formula  case  theory  nearest-neighbour Hf–S distance, charge state -1 [Å]  magnitude of the Hf displacement from its lattice site for defect charge -1 [Å]  nearest-neighbour Hf–S distance, charge state -2 [Å]  magnitude of the Hf displacement from its lattice site for defect charge -2 [Å]
3R-molybdenum disulfide  $\mathrm{Hf_{Mo}}$  HSE06  2.49  0.02  2.49  0.00